| Compound | Case | Theory | Remark | Result |
|---|---|---|---|---|
| bulk BP (F-43m) in which Si substitutes for 3.12% of the B (N_Si = 1.3×10²¹ cm⁻³) | periodic dopants in charge state q = 0, undoped lattice parameters from r2SCAN, w/o SOC | DFT-r2SCAN | the same calculation in HSE06 missed its lab check | calculated bandgap shift of the undoped host with the same number of added electrons and a uniform compensating background -0.010 eV; optical mass m_opt with the donors replaced by host atoms and jellium at the same free-electron count 0.413 m_e; unscreened plasma energy E_p of the undoped host with an equal conduction-electron density on a uniform positive background 2.11 eV |
| heavily doped AlSb (F-43m) with 3.12% substitution of Al by Zn ([Zn] = 5.4×10²⁰ cm⁻³) | periodically repeated neutral impurity, at the pure host's r2SCAN+rVV10 lattice constants, SOC not included | DFT-r2SCAN | the same calculation in HSE06 missed its lab check | calculated band gap change of the undoped host at the same hole concentration in a jellium background 0.017 eV; optical mass of the pristine host at the same hole density with compensating jellium 0.419 m_e; unscreened Drude plasma frequency of the pure host with equivalent jellium-compensated hole doping 1.33 eV |
| In-doped MgZnO2 (Pmc2₁), 6.25% In_Mg, 1.3×10²¹ cm⁻³ | atomically ordered alloy, neutral dopants on a regular lattice, r2SCAN cell of the dopant-free crystal, SOC off | DFT-r2SCAN | the same calculation in HSE06 missed its lab check | calculated bandgap shift of the undoped host with the same number of added electrons and a uniform compensating background -0.030 eV; increase in the absorption threshold energy on adding the same number of electrons to the undoped host in jellium 1.085 eV; optical mass m_opt with the donors replaced by host atoms and jellium at the same free-electron count 0.505 m_e; unscreened plasma energy E_p of the undoped host with an equal conduction-electron density on a uniform positive background 1.90 eV |
| HfS2 (P-3m1) with P on 5.56% of the S sites (1.7×10²¹ cm⁻³) | bulk layered crystal, periodic array of neutral dopants, at the undoped r2SCAN+rVV10 lattice, no spin-orbit coupling | TASK on r2SCAN+rVV10 geometries | the same calculation in HSE06 missed its lab check | calculated band gap change of the undoped host at the same hole concentration in a jellium background 0.064 eV; optical mass of the pristine host at the same hole density with compensating jellium 0.971 m_e; unscreened Drude plasma frequency of the pure host with equivalent jellium-compensated hole doping 1.53 eV |